Relaxed structures from a DFT study of TaAl3 (I4/mmm); D022 structure, in uniaxial strain normal to (100)

They can include metastable forms, forms that only their symmetry keeps from distorting, and reference structures, such as a clean host or a free molecule. Many lattices were held, and may come from another functional.

The crystal (TaAl3), relaxed in r2SCAN with its uniaxial tensile strain held at 1.2% and no other strain:
{"group": "Immm", "cell": {"a": 3.833, "b": 3.879, "c": 8.496}, "sites": [["Al", "2a", 0, 0, 0], ["Al", "4j", 0, 0.5, 0.2499], ["Ta", "2c", 0, 0, 0.5]]}

The crystal (TaAl3), relaxed in r2SCAN with its uniaxial tensile strain held at 3% and no other strain:
{"group": "Immm", "cell": {"a": 3.833, "b": 3.948, "c": 8.496}, "sites": [["Al", "2a", 0, 0, 0], ["Al", "4j", 0, 0.5, 0.2497], ["Ta", "2c", 0, 0, 0.5]]}

The crystal (TaAl3), relaxed in r2SCAN with its uniaxial tensile strain held at 6% and no other strain:
{"group": "Immm", "cell": {"a": 3.833, "b": 4.063, "c": 8.496}, "sites": [["Al", "2a", 0, 0, 0], ["Al", "4j", 0, 0.5, 0.2492], ["Ta", "2c", 0, 0, 0.5]]}

The crystal (TaAl3), relaxed in r2SCAN with its uniaxial tensile strain held at 9% and no other strain:
{"group": "Immm", "cell": {"a": 3.833, "b": 4.178, "c": 8.496}, "sites": [["Al", "2a", 0, 0, 0], ["Al", "4j", 0, 0.5, 0.2486], ["Ta", "2c", 0, 0, 0.5]]}

The crystal (TaAl3), relaxed in r2SCAN with its uniaxial tensile strain held at 12% and no other strain:
{"group": "Immm", "cell": {"a": 3.833, "b": 4.293, "c": 8.496}, "sites": [["Al", "2a", 0, 0, 0], ["Al", "4j", 0, 0.5, 0.248], ["Ta", "2c", 0, 0, 0.5]]}

The crystal (TaAl3), relaxed in r2SCAN with its uniaxial tensile strain held at 15% and no other strain:
{"group": "Immm", "cell": {"a": 3.833, "b": 4.408, "c": 8.496}, "sites": [["Al", "2a", 0, 0, 0], ["Al", "4j", 0, 0.5, 0.2474], ["Ta", "2c", 0, 0, 0.5]]}

The crystal (TaAl3), relaxed in r2SCAN with its uniaxial tensile strain held at 18% and no other strain:
{"group": "Immm", "cell": {"a": 3.833, "b": 4.523, "c": 8.496}, "sites": [["Al", "2a", 0, 0, 0], ["Al", "4j", 0, 0.5, 0.2468], ["Ta", "2c", 0, 0, 0.5]]}

The crystal (TaAl3), relaxed in r2SCAN with its uniaxial tensile strain held at 21% and no other strain:
{"group": "Immm", "cell": {"a": 3.833, "b": 4.638, "c": 8.496}, "sites": [["Al", "2a", 0, 0, 0], ["Al", "4j", 0, 0.5, 0.2462], ["Ta", "2c", 0, 0, 0.5]]}

The crystal (TaAl3), relaxed in r2SCAN with its uniaxial tensile strain held at 27% and no other strain:
{"group": "Immm", "cell": {"a": 3.833, "b": 4.868, "c": 8.496}, "sites": [["Al", "2a", 0, 0, 0], ["Al", "4j", 0, 0.5, 0.2456], ["Ta", "2c", 0, 0, 0.5]]}

The crystal (TaAl3), relaxed in r2SCAN with its uniaxial tensile strain held at 30% and no other strain:
{"group": "Immm", "cell": {"a": 3.833, "b": 4.983, "c": 8.496}, "sites": [["Al", "2a", 0, 0, 0], ["Al", "4j", 0, 0.5, 0.2454], ["Ta", "2c", 0, 0, 0.5]]}

The crystal (TaAl3), relaxed in r2SCAN with its uniaxial tensile strain held at 24% and no other strain:
{"group": "Immm", "cell": {"a": 3.833, "b": 4.753, "c": 8.496}, "sites": [["Al", "2a", 0, 0, 0], ["Al", "4j", 0, 0.5, 0.2459], ["Ta", "2c", 0, 0, 0.5]]}

The crystal (TaAl3), relaxed in PBEsol with its uniaxial tensile strain held at 1.2% and no other strain:
{"group": "Immm", "cell": {"a": 3.83, "b": 3.876, "c": 8.503}, "sites": [["Al", "2a", 0, 0, 0], ["Al", "4j", 0, 0.5, 0.2499], ["Ta", "2c", 0, 0, 0.5]]}

The crystal (TaAl3), relaxed in PBEsol with its uniaxial tensile strain held at 3% and no other strain:
{"group": "Immm", "cell": {"a": 3.83, "b": 3.945, "c": 8.503}, "sites": [["Al", "2a", 0, 0, 0], ["Al", "4j", 0, 0.5, 0.2497], ["Ta", "2c", 0, 0, 0.5]]}

The crystal (TaAl3), relaxed in PBEsol with its uniaxial tensile strain held at 6% and no other strain:
{"group": "Immm", "cell": {"a": 3.83, "b": 4.06, "c": 8.503}, "sites": [["Al", "2a", 0, 0, 0], ["Al", "4j", 0, 0.5, 0.2491], ["Ta", "2c", 0, 0, 0.5]]}

The crystal (TaAl3), relaxed in PBEsol with its uniaxial tensile strain held at 9% and no other strain:
{"group": "Immm", "cell": {"a": 3.83, "b": 4.175, "c": 8.503}, "sites": [["Al", "2a", 0, 0, 0], ["Al", "4j", 0, 0.5, 0.2486], ["Ta", "2c", 0, 0, 0.5]]}

The crystal (TaAl3), relaxed in PBEsol with its uniaxial tensile strain held at 12% and no other strain:
{"group": "Immm", "cell": {"a": 3.83, "b": 4.29, "c": 8.503}, "sites": [["Al", "2a", 0, 0, 0], ["Al", "4j", 0, 0.5, 0.2482], ["Ta", "2c", 0, 0, 0.5]]}

The crystal (TaAl3), relaxed in PBEsol with its uniaxial tensile strain held at 15% and no other strain:
{"group": "Immm", "cell": {"a": 3.83, "b": 4.405, "c": 8.503}, "sites": [["Al", "2a", 0, 0, 0], ["Al", "4j", 0, 0.5, 0.2477], ["Ta", "2c", 0, 0, 0.5]]}

The crystal (TaAl3), relaxed in PBEsol with its uniaxial tensile strain held at 18% and no other strain:
{"group": "Immm", "cell": {"a": 3.83, "b": 4.52, "c": 8.503}, "sites": [["Al", "2a", 0, 0, 0], ["Al", "4j", 0, 0.5, 0.2473], ["Ta", "2c", 0, 0, 0.5]]}

The crystal (TaAl3), relaxed in PBEsol with its uniaxial tensile strain held at 21% and no other strain:
{"group": "Immm", "cell": {"a": 3.83, "b": 4.635, "c": 8.503}, "sites": [["Al", "2a", 0, 0, 0], ["Al", "4j", 0, 0.5, 0.2472], ["Ta", "2c", 0, 0, 0.5]]}

The crystal (TaAl3), relaxed in PBEsol with its uniaxial tensile strain held at 24% and no other strain:
{"group": "Immm", "cell": {"a": 3.83, "b": 4.75, "c": 8.503}, "sites": [["Al", "2a", 0, 0, 0], ["Al", "4j", 0, 0.5, 0.2471], ["Ta", "2c", 0, 0, 0.5]]}

The crystal (TaAl3), relaxed in PBEsol with its uniaxial tensile strain held at 30% and no other strain:
{"group": "Immm", "cell": {"a": 3.83, "b": 4.979, "c": 8.503}, "sites": [["Al", "2a", 0, 0, 0], ["Al", "4j", 0, 0.5, 0.2465], ["Ta", "2c", 0, 0, 0.5]]}

The crystal (TaAl3), relaxed in PBEsol with its uniaxial tensile strain held at 33% and no other strain:
{"group": "Immm", "cell": {"a": 3.83, "b": 5.094, "c": 8.503}, "sites": [["Al", "2a", 0, 0, 0], ["Al", "4j", 0, 0.5, 0.2458], ["Ta", "2c", 0, 0, 0.5]]}

The crystal (TaAl3), relaxed in PBEsol with its uniaxial tensile strain held at 27% and no other strain:
{"group": "Immm", "cell": {"a": 3.83, "b": 4.864, "c": 8.503}, "sites": [["Al", "2a", 0, 0, 0], ["Al", "4j", 0, 0.5, 0.2468], ["Ta", "2c", 0, 0, 0.5]]}

The crystal (TaAl3), relaxed in RPBE with its uniaxial tensile strain held at 1.2% and no other strain:
{"group": "Immm", "cell": {"a": 3.882, "b": 3.928, "c": 8.61}, "sites": [["Al", "2b", 0, 0.5, 0.5], ["Al", "4i", 0, 0, 0.2501], ["Ta", "2d", 0, 0.5, 0]]}

The crystal (TaAl3), relaxed in RPBE with its uniaxial tensile strain held at 3% and no other strain:
{"group": "Immm", "cell": {"a": 3.882, "b": 3.998, "c": 8.61}, "sites": [["Al", "2b", 0, 0.5, 0.5], ["Al", "4i", 0, 0, 0.2503], ["Ta", "2d", 0, 0.5, 0]]}

The crystal (TaAl3), relaxed in RPBE with its uniaxial tensile strain held at 6% and no other strain:
{"group": "Immm", "cell": {"a": 3.882, "b": 4.114, "c": 8.61}, "sites": [["Al", "2b", 0, 0.5, 0.5], ["Al", "4i", 0, 0, 0.2507], ["Ta", "2d", 0, 0.5, 0]]}

The crystal (TaAl3), relaxed in RPBE with its uniaxial tensile strain held at 9% and no other strain:
{"group": "Immm", "cell": {"a": 3.882, "b": 4.231, "c": 8.61}, "sites": [["Al", "2b", 0, 0.5, 0.5], ["Al", "4i", 0, 0, 0.2512], ["Ta", "2d", 0, 0.5, 0]]}

The crystal (TaAl3), relaxed in RPBE with its uniaxial tensile strain held at 12% and no other strain:
{"group": "Immm", "cell": {"a": 3.882, "b": 4.347, "c": 8.61}, "sites": [["Al", "2b", 0, 0.5, 0.5], ["Al", "4i", 0, 0, 0.2517], ["Ta", "2d", 0, 0.5, 0]]}

The crystal (TaAl3), relaxed in RPBE with its uniaxial tensile strain held at 15% and no other strain:
{"group": "Immm", "cell": {"a": 3.882, "b": 4.464, "c": 8.61}, "sites": [["Al", "2b", 0, 0.5, 0.5], ["Al", "4i", 0, 0, 0.2521], ["Ta", "2d", 0, 0.5, 0]]}

The crystal (TaAl3), relaxed in RPBE with its uniaxial tensile strain held at 18% and no other strain:
{"group": "Immm", "cell": {"a": 3.882, "b": 4.58, "c": 8.61}, "sites": [["Al", "2b", 0, 0.5, 0.5], ["Al", "4i", 0, 0, 0.2526], ["Ta", "2d", 0, 0.5, 0]]}

The crystal (TaAl3), relaxed in RPBE with its uniaxial tensile strain held at 21% and no other strain:
{"group": "Immm", "cell": {"a": 3.882, "b": 4.697, "c": 8.61}, "sites": [["Al", "2b", 0, 0.5, 0.5], ["Al", "4i", 0, 0, 0.2528], ["Ta", "2d", 0, 0.5, 0]]}

The crystal (TaAl3), relaxed in RPBE with its uniaxial tensile strain held at 27% and no other strain:
{"group": "Immm", "cell": {"a": 3.882, "b": 4.93, "c": 8.61}, "sites": [["Al", "2b", 0, 0.5, 0.5], ["Al", "4i", 0, 0, 0.253], ["Ta", "2d", 0, 0.5, 0]]}

The crystal (TaAl3), relaxed in RPBE with its uniaxial tensile strain held at 30% and no other strain:
{"group": "Immm", "cell": {"a": 3.882, "b": 5.046, "c": 8.61}, "sites": [["Al", "2b", 0, 0.5, 0.5], ["Al", "4i", 0, 0, 0.2533], ["Ta", "2d", 0, 0.5, 0]]}

The crystal (TaAl3), relaxed in RPBE with its uniaxial tensile strain held at 24% and no other strain:
{"group": "Immm", "cell": {"a": 3.882, "b": 4.813, "c": 8.61}, "sites": [["Al", "2b", 0, 0.5, 0.5], ["Al", "4i", 0, 0, 0.2529], ["Ta", "2d", 0, 0.5, 0]]}
